Simulation summary

Compound  Symmetry  Functional  Remark  Result
Fe12GaSi3  No. 166  DFT-r2SCAN  -  lattice mismatch strain on Si(111) (best symmetry-preserving match) 3.9 %; smallest commensurate supercell area on Si(111) with at most 2% strain 167 Å²; misfit strain ε on Si(111) (optimal simple match with symmetry preserved) 3.9 %; strain ε at the optimal simple lattice match with Si(111) 3.9 %
Rh2Ge/InP(110)  -  r2SCAN with HSE06 band edges  this method failed a lab check: a barrier's change between two contacts on one III–V crystal; this method failed a lab check: a barrier's change between two nitrides or other such compounds on Si or Ge  n-type barrier height 0.351 eV; p-type barrier height 0.985 eV
I-42d CuGaSe2(110)/F-43m ZnSe(110)  -  r2SCAN+rVV10  -  ideal work of separation (W_sep) 1.07 J/m2; shortest distance across the interface 2.39 angstrom; interface dipole potential 0.150 eV
Im-3m K(110)/Ia-3 Y2O3(110)  -  r2SCAN+rVV10  -  shortest distance across the interface 2.58 angstrom; interface dipole potential 0.821 eV
Cmcm CaPtO3(110)/F-43m NbFeSb(110)  -  r2SCAN+rVV10  -  ideal work of separation (W_sep) 3.50 J/m2; shortest distance across the interface 1.83 angstrom; interface dipole potential 1.66 eV
Cmcm TlI(010) on F-43m InP(110)  -  r2SCAN+rVV10  -  ideal work of separation (W_sep) 0.514 J/m2; shortest distance across the interface 2.84 angstrom; interface dipole potential -0.681 eV
Cmcm NbB(010) on I4/mmm Bi2O2Se(103)  -  r2SCAN+rVV10  -  shortest distance across the interface 2.02 angstrom; interface dipole potential -0.0736 eV
Fm-3m TaC(100) on P-3m1 Ge2Sb2Te5(0001)  -  r2SCAN+rVV10 with HSE06 band edges  this method failed a lab check: a barrier's change between two metals on one substrate  n-type barrier height -0.209 eV; p-type barrier height 0.542 eV
Fm-3m Al(100)/P3_121 Te(10-10)  -  r2SCAN+rVV10  this method failed a lab check: work of separation  ideal work of separation (W_sep) 1.04 J/m2
Fm-3m Pb(111)/Fm-3m SnF3(111)  -  r2SCAN+rVV10  -  shortest distance across the interface 2.64 angstrom; interface dipole potential -1.01 eV
Fm-3m Pd(110) on a Pmc2_1 InGaN2(100) [wurtzite (11-20)] substrate  -  r2SCAN+rVV10 with HSE06 band edges  this method failed a lab check: a barrier's change between two metals on one substrate  n-type barrier height 0.459 eV; p-type barrier height 1.14 eV
Pm-3m LuPd(110)/Fm-3m Au(110)  -  r2SCAN+rVV10  -  ideal work of separation (W_sep) 3.02 J/m2; shortest distance across the interface 2.71 angstrom; contact potential difference -1.49 eV